1. non-crystalline In-Ga oxide of metal composition In:Ga = 1:2, O atom (bonded to 3 Ga; 2.92 Å from the defect) (the lower in coupling of 2 such) at an O vacancy holding two H (charge +2; as one H on metal and a hydroxyl; the missing O was bonded to 1 In and 2 Ga; nearest metals Ga at 1.8 Å, In at 2.1 Å, Ga at 2.2 Å, In at 3.3 Å and Ga at 3.6 Å): HSE06 on r²SCAN geometries (remark: such values missed their lab check; a learned potential made the glass; the structure isn't a minimum in HSE06) ¹⁷O quadrupolar coupling constant C_Q 6.38 MHz
2. Al at the Σ5 (210)[001] symmetric tilt grain boundary in fcc Rh, 1.24 solute atoms per nm²: RPBE (remark: the same calculation in r2SCAN missed its lab check) E_seg at the most stable site (reference: most stable site in bulk Rh, negative = bound) -0.28 eV
3. otherwise H-terminated Si(110), reaction GeH3* + H* → GeH2* + H2(g) (elimination from an adsorbed fragment; the group's H leaves with the other site's H) at two bonded surface atoms (Si-GeH3 and Si-H), periodic surface cell, 1.25 nm²: rev-vdW-DF2//r²SCAN+rVV10 (remark: not checked against measurements) reaction energy to infinitely separated products (best site among those sampled) 1.45 eV
4. polar orthorhombic (Pca21) HfO2 with Ba on 3.12% of the cation sites and compensating vacancies on 1.56% of the O sites, (111) film, +2% biaxial strain, Hf31BaO63 SQS cell, single domain, axis 1 = long axis, axis 3 ∥ P (fluorite reference): r²SCAN+rVV10 clamped-ion piezoelectric stress constant e33 0.57 C/m2, internal-relaxation part of the piezoelectric stress coefficient e33 -2.02 C/m2, elastic constant C33 without internal-strain relaxation 421 GPa
5. amorphous In-Ga-Zn oxide (In:Ga:Zn = 1:1:2), Zn atom (bonded to 4 O; 3.95 Å from the defect) at an O vacancy (charge +2; the missing O was bonded to 3 In and 1 Zn; nearest metals In at 2.1 Å, In at 2.2 Å, Zn at 2.4 Å, In at 2.8 Å and Zn at 3.5 Å): LAK on r²SCAN geometries (remark: such values missed their lab check; a learned potential made the glass; includes a lasting rearrangement of the glass) ⁶⁷Zn quadrupole coupling C_Q (eQV_zz/h) 19.2 MHz
6. clean (100)-oriented TiN surface, F atom (bonded to B) of intact adsorbed BF3, coverage = 0.86/nm2: r²SCAN+rVV10 internuclear distance of the fluorine-boron bond 1.38 Å, vertical distance above the highest heavy atom of the adsorbate-free surface 2.4 Å
7. dissociation of adsorbed SiClF3 into adsorbed SiF3 and adsorbed Cl on the Ru/Si-terminated (110) surface of CsCl-type RuSi: rev-vdW-DF2 (remark: not checked against measurements) reaction energy for separately adsorbed reactants and products -0.70 eV
8. L12 Al3Sc(111) / Si-terminated fluorite CoSi2(111) junction, bottom-up sequence, lattice matching 3:7 (surface cells), largest strain 0.3%, in-plane rotation of close-packed rows 11° per successive crystal: DFT-PBEsol (remark: the same calculation in r2SCAN missed its lab check; an idealized interface) work of adhesion between Al3Sc (bottom) and CoSi2 (top) 2.46 J m⁻²
9. amorphous 5:1:3 indium-gallium-zinc oxide, In atom (neighbours O at 2.12, 2.14, 2.19, 2.21, 2.23 and 2.24 Å; nearest metal Zn at 2.91 Å; 3.86 Å from the defect) at interstitial H (charge 0; as H on metal; nearest metals Zn at 1.7 Å, In at 2.2 Å, Zn at 2.6 Å, Ga at 3.0 Å and Ga at 3.2 Å): LAK on r²SCAN geometries (remark: a learned potential made the glass; the structure isn't a minimum in HSE06; the isotropic part lacks core polarization; this form is never the stable one in HSE06) ¹¹⁵In Fermi contact hyperfine coupling -34.2 MHz, smallest-magnitude principal value of the ¹¹⁵In hyperfine tensor -33.4 MHz, principal ¹¹⁵In hyperfine coupling constant of intermediate magnitude -33.9 MHz, largest-magnitude principal value of the ¹¹⁵In hyperfine tensor -35.2 MHz
10. (0001) LaF3, reaction La* + 3 F* + 3 Si(CH3)3(OCH3)(g) → La vacancy + La(OCH3)3(g) + 3 SiF(CH3)3(g) at a top La atom (originally bonded to 9 F), 1.33 nm^2 surface supercell: RPBE//r²SCAN+rVV10 (remark: r2SCAN+rVV10 missed its lab check on which materials etch) overall energy of reaction per atom etched 3.25 eV
11. alpha-Al2O3, substitutional As impurity at the Al site, charge +1, spin 1/2, about C3 symmetry, nucleus: O with 3 Al at 1.89 to 2.02 Å and 1 As at 2.00 Å, 2.0 Å from the atom with the most spin, mean of 3 alike: r²SCAN on HSE06 geometries (remark: this charge is never the stable one) Voronoi spin population of the atom 0.079 electrons
12. reactant complex of the gas-phase ligand exchange RuCp2 + AlCl3 → RuCpCl + AlCpCl2, multiplicity: singlet: PW6B95-D3(BJ)//ωB97X-D3(BJ) (remark: not checked against measurements) enthalpy at 298 K with respect to the infinitely separated reactants -64.1 kJ/mol
13. α-cristobalite SiO2(101) surface with 4.9 single silanol groups per nm², N atom (in Cl2H2HfN; bonded to 2 H and Hf; accepting an H bond from O) of the adsorbed product of the step O-HfCl3* + NH3 → O-HfCl2(NH2)* + HCl (earlier: HfCl4 binds at O-H and loses Cl as HCl), coverage = 0.61/nm2: r²SCAN ΔSCF on r²SCAN+rVV10 geometries (remark: its lab check passed, but had no case like this; the product may have lower forms) N 1s core ionization energy (relative to the vacuum level of the surface with no adsorbate, calibrated using one experimental peak) 403.90 eV
14. Si-doped tetragonal ZrO2 (P42/nmc) with 6.25% of the cation sites substituted, epitaxially strained to the (111) plane of the polar phase at +3% biaxial strain, in its own lowest-energy orientation, single Zr30Si2O64 SQS: DFT (LDA) (remark: the same calculation in r2SCAN+rVV10 missed its lab check; the tetragonal cell is distorted, and is tetragonal only on average) relative energy ΔE (vs. monoclinic film) -29.7 meV per formula unit
15. InGaZnO4 (P2/m), complex of a Zn-on-Ga antisite and a Zn-on-Ga antisite, Ga and Zn ordered in rows, charge 0, spin 1, about C2h symmetry, nucleus: Ga with 5 O at 1.86 to 2.20 Å, 3.8 Å from the atom with the most spin, mean of 4 alike: DFT-HSE06 (remark: the isotropic part lacks core polarization) ⁶⁹Ga isotropic hyperfine coupling -3.04 MHz, ⁶⁹Ga anisotropic hyperfine parameter b (A∥ = a + 2b) 0.21 MHz
16. the aqueous cleavage of the Ge-O bond of GeF3-OGe(OH)3 (a cluster model of GeO2) by HF2⁻, 3 further explicit waters, etchant at 1 mol/L, an alternative to the lowest path found, associative path: r²SCAN-D4/SMD//B3LYP-D4 (remark: this method missed its lab check; rough, as a constrained structure stands in for a saddle) activation free energy at 25 °C (largest rise from the reactants or any earlier minimum) 54.7 kJ/mol
17. Σ13 (111) twist grain boundary in fcc Al: DFT-r2SCAN (remark: not checked against measurements) W_sep (to plain, relaxed crystal faces) 1.55 J m⁻², ideal work of cleavage of the bulk crystal on the GB planes 1.87 J m⁻²
18. β-Si3N4(0001) with 6.0 Si-H and 6.0 NH per nm², reaction Si-H* + aniline → Si-NHPh* + H2, 1.50 nm² cell, gas at 10 Pa: transition-state theory on optB88-vdW//r²SCAN+rVV10 (remark: not checked against measurements) Arrhenius activation energy for product desorption into the gas phase at 250 °C 0.03 eV, log10 of the desorption rate constant of the gaseous product in s⁻¹ at 250 °C 12.6
19. the gas-phase reaction Si(iBu)(NMe2)3 → Si(NMe2)3 + iBu: a collision-limit estimate on PBE0-D3(BJ) (remark: not checked against measurements) log10 of an upper bound on the high-pressure rate constant in s⁻¹ at 200 °C -17.3, log10 of an upper bound on the high-pressure rate constant in s⁻¹ at 300 °C -10.5, log10 of an upper bound on the high-pressure rate constant in s⁻¹ at 400 °C -5.7
20. the gas-phase dissociative electron attachment e⁻ + GeH2F → GeH2 + F⁻: B2GP-PLYP-D3(BJ)//ωB97X-D3(BJ) (remark: not checked against measurements) minimum energy thermochemically required for the reaction at 0 K 0.89 eV
21. aqueous Si–N bond cleavage by F⁻ at a Si(OH)-NH corner site of the Si4(NH)6 cage model of silicon nitride (other corners H-terminated), 3 extra explicit H2O, [etchant] = 1 M, associative pathway: LC-ωPBE-D3(BJ)/SMD//B3LYP-D4 (remark: this method missed its lab check; the change with temperature is unreliable; ωB97M-V's Si-N barriers are far below those from measured etch rates) log10 of the pseudo-first-order Eyring rate constant per bond in s⁻¹ at 80 °C and 1 mol/L etchant 3.3
22. SiGe (F-43m) with Al on 1.56% of the Si sites (3.7×10²⁰ cm⁻³), ordered alloy, periodic array of neutral dopants, at the undoped r2SCAN lattice, no spin-orbit coupling: DFT-r2SCAN (remark: not checked against measurements) hole–dopant coupling strength (RMS matrix element × cell volume, Δk = 0.49 Å⁻¹, 0.26 eV from the VBM) 49 eV Å³
23. gaseous TiI2, name: titanium diiodide: r²SCAN-D4//ωB97X-D3(BJ) (remark: not checked against measurements; a ground state's spin is unsure) EA_adiab 1.77 eV
24. Al3V (I4/mmm), vacancies created by randomly removing V atoms, 6.2 point defects per 100 sites of the D0₂₂ lattice, corresponding to 25% of the vanadium sites, atomic motion neglected, mean over crystal directions: LDA + Kubo-Greenwood on PBEsol geometries (remark: not checked against measurements; unreliable and perhaps mostly an artifact, as the method gives even the perfect crystal a sizable resistivity; the host has few or slow carriers, so it may be off severalfold) residual resistivity ρ0 325 uOhm cm, residual resistivity per unit defect concentration 52 μΩ cm per % of sites
25. W (Im-3m), [001] step on the (110) surface, not reconstructed, height of one monolayer: r²SCAN+rVV10 on rescaled PBEsol geometries (remark: not checked against measurements; not resolved from the numerical error) step interaction parameter A (E_int/L = A/w² for step length L and terrace width w) -381 meV Å
26. gas-phase dissociative ionization e⁻ + dmap → (CH3)2NCH2C(O)CH3⁺ + H + 2 e⁻, parent molecule: 1-dimethylamino-2-propoxyl radical: r²SCAN-D4//ωB97X-D3(BJ) (remark: not checked against measurements) minimum energy thermochemically required for the reaction at 0 K 8.19 eV
27. free-standing (001) slab of monoclinic (P21/c) Hf0.5Zr0.5O2 with 6 cation layers, alternating Hf and Zr planes, 2 H2O adsorbed per 27 Å² cell on each surface: r²SCAN+rVV10 (remark: not checked against measurements; sensitive to the arrangement of H) effective coordination number in cation layer 1, counted from the surface with the higher vacuum level 6.6, effective coordination number in cation layer 2, counted from the surface with the higher vacuum level 6.7, effective coordination number in cation layer 3, counted from the surface with the higher vacuum level 6.7, effective coordination number in cation layer 4, counted from the surface with the higher vacuum level 6.7, effective coordination number in cation layer 5, counted from the surface with the higher vacuum level 6.7, effective coordination number in cation layer 6, counted from the surface with the higher vacuum level 6.6
28. NaCl-type GaN with Sc substituting 45.8% of the cations, no applied stress, one SQS realization with cell contents Ga26Sc22N48: HSE06 on r²SCAN+rVV10 geometries (remark: not checked against measurements) VBM relative to wurtzite, aligned at the anions 0.72 eV, ΔCBM vs. wurtzite, anion alignment -0.54 eV
29. the gas-phase protolysis Ir(MeCp)(chd) + N2H4 → Ir(NH2NH)(chd) + MeCpH, MeCpH: 1-methylcyclopentadiene, chd: 1,3-cyclohexadiene: ωB97X-D3(BJ) activation entropy at 298 K and 1 bar relative to the separated reactants on the singlet surface -183.8 J/(mol K), ZPVE term in the enthalpy barrier for the singlet channel with respect to infinitely separated reactants -9.2 kJ/mol
30. bare Mo(110) surface, reaction Hf(NMe2)4 → Hf(NMe2)3* + NMe2* (Hf(NMe2)4 = tetrakis(dimethylamido)hafnium) at a full inhibitor layer of acetylacetone (enol) (bound by Hacac → C5H7O2* + ½ H2; 3.3 per nm²), less one molecule per cell,, simulation cell cross-section 1.54 nm²: r²SCAN+rVV10 (remark: an unconfirmed saddle) transition-state Bader charge of the reacting Hf atom 2.44 e, transition-state Bader charge of the reacting N atom -1.21 e
31. atomic iodine adsorbed on tetragonal WSi2(112) with Si termination: optB88-vdW//rev-vdW-DF2 (remark: the same calculation in rev-vdW-DF2 missed its lab check on binding energies) Gibbs adsorption energy within the harmonic approximation at 200 °C and 10 Pa -1.77 eV, Gibbs adsorption energy within the harmonic approximation at 300 °C and 10 Pa -1.56 eV, Gibbs adsorption energy within the harmonic approximation at 400 °C and 10 Pa -1.36 eV
32. Ga-substituted Pbca Hf0.5Zr0.5O2 (antipolar orthorhombic), Ga/(all cations) = 18.8%, compensating O vacancy site fraction = 4.69%, no applied stress, one SQS realization with cell contents Hf13Zr13Ga6O61: r²SCAN+rVV10 effective number of nearest neighbors of O 3.3, mean O bond length 2.094 Å